Simulation summary

We ran transition-state theory on RPBE//r2SCAN+rVV10 on the etch step (*Si)3SiI + HI(g) → (*Si)2SiI2 + *SiH (HI breaking the Si-Si back bond) on H-terminated Si(111) (one H per surface Si atom) (periodic slab with a lateral area of 1.15 nm²) (remark: r2SCAN+rVV10 missed its lab check on barriers) and found that its log10 of the rate of crossing the barrier in s⁻¹ (from the gas at 1 Torr, per free site, 25 °C) is -38.3, its log10 of the rate of crossing the barrier in s⁻¹ (from the gas at 1 Torr, per free site, 250 °C) is -20.6 and its log10 of the rate of crossing the barrier in s⁻¹ (from the gas at 1 Torr, per free site, 600 °C) is -11.1.
When the reaction O-Ga(NMe2)2* + H2O → O-Ga(NMe2)(OH)* + HNMe2 (co-reactant's ligand exchange; following O-H* + Ga(NMe2)3 → O-Ga(NMe2)2* + HNMe2; the grafted Ga is bonded to two O of the surface) on bixbyite In2O3(111) ALD starting surface with 3.4 bridging hydroxyls (OH) per nm² (1.78 nm² slab cell) is calculated with transition-state theory on r2SCAN+rVV10 (remark: this method missed its lab check on barriers; a higher saddle may lie on the way; the barrier may be largely the molecule's release from another site), the log10 of the rate of crossing the barrier in s⁻¹ (from the gas at 1 Torr, per free site, 300 °C) is 0.1, the log10 of the rate of crossing the barrier in s⁻¹ (from the gas at 1 Torr, per free site, 400 °C) is 0.5, the log10 of the rate constant of crossing the barrier in s⁻¹ (from the adsorbed state, 100 °C) is -6.7, the log10 of the rate constant of crossing the barrier in s⁻¹ (from the adsorbed state, 200 °C) is -2.5, the log10 of the rate constant of crossing the barrier in s⁻¹ (from the adsorbed state, 300 °C) is 0.3 and the log10 of the rate constant of crossing the barrier in s⁻¹ (from the adsorbed state, 400 °C) is 2.2.
We ran transition-state theory on RPBE//r2SCAN+rVV10 on the etch step (*Ge)(*GeF)GeF2 + HF(g) → (*GeF)GeF3 + *GeH (HF breaking the Ge-Ge back bond; once the site has reacted with 1 F2) on F-terminated Ge(110) (one F per surface Ge atom) (periodic slab with a lateral area of 1.36 nm²) (remark: r2SCAN+rVV10 missed its lab check on barriers) and found that its log10 of the rate of crossing the barrier in s⁻¹ (from the gas at 1 Torr, per free site, 25 °C) is -14.6, its log10 of the rate of crossing the barrier in s⁻¹ (from the gas at 1 Torr, per free site, 250 °C) is -7.4 and its log10 of the rate of crossing the barrier in s⁻¹ (from the gas at 1 Torr, per free site, 600 °C) is -3.4.
We ran transition-state theory on r2SCAN+rVV10 on the etch step (*O)2SiCl2 + HCl(g) → (*O)SiCl3 + *OH (HCl breaking the Si-O back bond; once the site has reacted with 1 HCl) on α-cristobalite SiO2(101) with 4.9 Cl per nm² (1.63 nm² cell) (remark: this method missed its lab check on barriers) and found that its log10 of the rate of crossing the barrier in s⁻¹ (from the gas at 1 Torr, per free site, 25 °C) is -22.8, its log10 of the rate of crossing the barrier in s⁻¹ (from the gas at 1 Torr, per free site, 250 °C) is -12.3, its log10 of the rate of crossing the barrier in s⁻¹ (from the gas at 1 Torr, per free site, 600 °C) is -6.5 and its log10 of the rate constant of crossing the barrier in s⁻¹ (from the adsorbed state, 25 °C) is -15.8.
When the ligand transfer F* + GeCl4 → Cl* + GeFCl3, which hands Cl to a top Al atom (originally bonded to 4 F and 2 O) on amorphous AlOF (1.39 nm² cell) is calculated with transition-state theory on rev-vdW-DF2//r2SCAN+rVV10 (remark: r2SCAN+rVV10 missed its lab check on barriers; one site of one small amorphous model; the starting site has a lower form), the log10 of the rate of crossing the barrier in s⁻¹ (from the gas at 1 Torr, per free site, 150 °C) is -6.4, the log10 of the rate of crossing the barrier in s⁻¹ (from the gas at 1 Torr, per free site, 250 °C) is -5.0, the log10 of the rate of crossing the barrier in s⁻¹ (from the gas at 1 Torr, per free site, 350 °C) is -4.1, the log10 of the rate constant of crossing the barrier in s⁻¹ (from the adsorbed state, 150 °C) is 0.5, the log10 of the rate constant of crossing the barrier in s⁻¹ (from the adsorbed state, 250 °C) is 2.7 and the log10 of the rate constant of crossing the barrier in s⁻¹ (from the adsorbed state, 350 °C) is 4.1.
When the reaction O-BCl2* + H2O → O-BCl(OH)* + HCl (co-reactant's ligand exchange; following O-H* + BCl3 → O-BCl2* + HCl; the grafted B is bonded to one O of the surface) on hydroxylated α-Al2O3(0001), with 15.3 bridging OH per nm² (1.37 nm² cell) is calculated with transition-state theory on r2SCAN+rVV10 (remark: this method missed its lab check on barriers; a lower path may exist), the log10 of the rate of crossing the barrier in s⁻¹ (from the gas at 1 Torr, per free site, 100 °C) is 4.6, the log10 of the rate of crossing the barrier in s⁻¹ (from the gas at 1 Torr, per free site, 200 °C) is 3.8, the log10 of the rate of crossing the barrier in s⁻¹ (from the gas at 1 Torr, per free site, 300 °C) is 3.3, the log10 of the rate of crossing the barrier in s⁻¹ (from the gas at 1 Torr, per free site, 400 °C) is 2.9, the log10 of the rate constant of crossing the barrier in s⁻¹ (from the adsorbed state, 100 °C) is 6.1 and the log10 of the rate constant of crossing the barrier in s⁻¹ (from the adsorbed state, 200 °C) is 7.2.
We ran transition-state theory on RPBE//r2SCAN+rVV10 on the etch step (*Si)SiCl3 + HCl(g) → *SiH + SiCl4(g) (HCl breaking the last Si-Si back bond; once the site has reacted with 2 HCl) on Cl-terminated Si0.5Ge0.5(100)-(2×1) with one Cl per dimer atom (at the Si initially coordinated to three Cl (2.04, 2.04, 2.04 Å) and one Si (2.38 Å), cleavage of its 2.38 Å bond, 1.22 nm² surface cell) (remark: r2SCAN+rVV10 missed its lab check on barriers; a higher saddle may lie on the way; a lower path may exist; includes the strain of a crowded layer; one random arrangement of the alloy) and found that its log10 of the rate of crossing the barrier in s⁻¹ (from the gas at 1 Torr, per free site, 25 °C) is -34.8, its log10 of the rate of crossing the barrier in s⁻¹ (from the gas at 1 Torr, per free site, 250 °C) is -18.6 and its log10 of the rate of crossing the barrier in s⁻¹ (from the gas at 1 Torr, per free site, 600 °C) is -9.8.
We ran transition-state theory on rev-vdW-DF2//r2SCAN+rVV10 on the reaction NH2* + N2H4 → NHNH2* + NH3 (surface group's replacement) on GaN(10-10) surface terminated by one NH2 per top-layer Ga and one H per top-layer N (0.99 nm² slab cell) (remark: not checked against measurements; a lower path may exist) and found that its log10 of the rate of crossing the barrier in s⁻¹ (from the gas at 1 Torr, per free site, 100 °C) is -16.1, its log10 of the rate of crossing the barrier in s⁻¹ (from the gas at 1 Torr, per free site, 200 °C) is -12.5, its log10 of the rate of crossing the barrier in s⁻¹ (from the gas at 1 Torr, per free site, 300 °C) is -10.1, its log10 of the rate of crossing the barrier in s⁻¹ (from the gas at 1 Torr, per free site, 400 °C) is -8.4, its log10 of the rate constant of crossing the barrier in s⁻¹ (from the adsorbed state, 100 °C) is -10.8 and its log10 of the rate constant of crossing the barrier in s⁻¹ (from the adsorbed state, 200 °C) is -5.9.
We ran transition-state theory on RPBE//r2SCAN+rVV10 on the reaction CH3Cl(g) → CH3* + Cl* (dissociative adsorption) at the two atoms of one dimer (bare Si and bare Si) on otherwise H-covered 3C-SiC(001)-2×1 (1.52 nm² cell) (remark: r2SCAN+rVV10 missed its lab check on barriers) and found that its log10 of the rate of crossing the barrier in s⁻¹ (from the gas at 1 Torr, per free site, 1100 °C) is 1.7, its log10 of the rate of crossing the barrier in s⁻¹ (from the gas at 1 Torr, per free site, 1350 °C) is 2.1 and its log10 of the rate of crossing the barrier in s⁻¹ (from the gas at 1 Torr, per free site, 1600 °C) is 2.4.
We ran transition-state theory on rev-vdW-DF2//r2SCAN+rVV10 on the ligand transfer F* + MoO2Cl2 → Cl* + MoO2FCl, which hands Cl to a top Zn atom (originally bonded to 4 F and 1 O) on fluorinated wz-ZnO(10-10), 11.9 F nm⁻² (lateral cell area of 1.34 nm²) (remark: r2SCAN+rVV10 missed its lab check on barriers; a lower path may exist; other bonds change too; the surface is metastable, as it has a lower form) and found that its log10 of the rate of crossing the barrier in s⁻¹ (from the gas at 1 Torr, per free site, 150 °C) is 1.9, its log10 of the rate of crossing the barrier in s⁻¹ (from the gas at 1 Torr, per free site, 250 °C) is 1.5, its log10 of the rate of crossing the barrier in s⁻¹ (from the gas at 1 Torr, per free site, 350 °C) is 1.4, its log10 of the rate constant of crossing the barrier in s⁻¹ (from the adsorbed state, 150 °C) is 8.0, its log10 of the rate constant of crossing the barrier in s⁻¹ (from the adsorbed state, 250 °C) is 9.0 and its log10 of the rate constant of crossing the barrier in s⁻¹ (from the adsorbed state, 350 °C) is 9.7.
We ran transition-state theory on HSE06-D3(BJ)//r2SCAN+rVV10 on the etch step PF3(g) → F (on 1 In) + PF2 (on 1 As) (PF3 breaking its P-F bond) on unpassivated InAs(110) surface (periodic slab with a lateral area of 1.57 nm²) (remark: not checked against measurements; the saddle may be that of another motion) and found that its log10 of the rate of crossing the barrier in s⁻¹ (from the gas at 1 Torr, per free site, 25 °C) is -3.7, its log10 of the rate of crossing the barrier in s⁻¹ (from the gas at 1 Torr, per free site, 250 °C) is -1.5, its log10 of the rate of crossing the barrier in s⁻¹ (from the gas at 1 Torr, per free site, 600 °C) is -0.2, its log10 of the rate constant of crossing the barrier in s⁻¹ (from the adsorbed state, 25 °C) is 0.0, its log10 of the rate constant of crossing the barrier in s⁻¹ (from the adsorbed state, 250 °C) is 5.1 and its log10 of the rate constant of crossing the barrier in s⁻¹ (from the adsorbed state, 600 °C) is 7.9.
We ran transition-state theory on RPBE//r2SCAN+rVV10 on the etch step (*N)2SiF2 + CF4(g) → (*N)SiF3 + *N(CF3) (CF4 breaking the Si-N back bond; once the site has reacted with 1 HF; the site also has a dative bond to *NH2) on β-Si3N4(0001) with 6.0 F and 6.0 NH per nm² (1.50 nm² cell) (remark: r2SCAN+rVV10 missed its lab check on barriers) and found that its log10 of the rate of crossing the barrier in s⁻¹ (from the gas at 1 Torr, per free site, 25 °C) is -63.7, its log10 of the rate of crossing the barrier in s⁻¹ (from the gas at 1 Torr, per free site, 250 °C) is -35.8 and its log10 of the rate of crossing the barrier in s⁻¹ (from the gas at 1 Torr, per free site, 600 °C) is -20.7.
When the reaction OH* + EtOH → OEt* + H2O (surface group's replacement) on OH-terminated anatase TiO2(001) with 4.7 terminal OH groups per nm² (1.28 nm² slab cell) is calculated with transition-state theory on rev-vdW-DF2//r2SCAN+rVV10 (remark: not checked against measurements; the products lie above the transition state), the log10 of the rate of crossing the barrier in s⁻¹ (from the gas at 1 Torr, per free site, 100 °C) is 4.6, the log10 of the rate of crossing the barrier in s⁻¹ (from the gas at 1 Torr, per free site, 200 °C) is 3.8, the log10 of the rate of crossing the barrier in s⁻¹ (from the gas at 1 Torr, per free site, 300 °C) is 3.3, the log10 of the rate of crossing the barrier in s⁻¹ (from the gas at 1 Torr, per free site, 400 °C) is 2.9, the log10 of the rate constant of crossing the barrier in s⁻¹ (from the adsorbed state, 100 °C) is 6.8 and the log10 of the rate constant of crossing the barrier in s⁻¹ (from the adsorbed state, 200 °C) is 8.0.
We ran transition-state theory on rev-vdW-DF2//r2SCAN+rVV10 on the reaction SiH4(g) → SiH3* + H* (dissociative adsorption; SiH3 goes to the As atom and H to the Ga atom) at two top atoms that face each other across a trough (bare Ga and bare As) on clean GaAs (110) (1.35 nm² slab cell) (remark: r2SCAN+rVV10 missed its lab check on barriers) and found that its log10 of the rate of crossing the barrier in s⁻¹ (from the gas at 1 Torr, per free site, 400 °C) is -1.1, its log10 of the rate of crossing the barrier in s⁻¹ (from the gas at 1 Torr, per free site, 550 °C) is -0.5, its log10 of the rate of crossing the barrier in s⁻¹ (from the gas at 1 Torr, per free site, 700 °C) is -0.1, its log10 of the rate constant of crossing the barrier in s⁻¹ (from the adsorbed state, 400 °C) is 6.4 and its log10 of the rate constant of crossing the barrier in s⁻¹ (from the adsorbed state, 550 °C) is 7.2.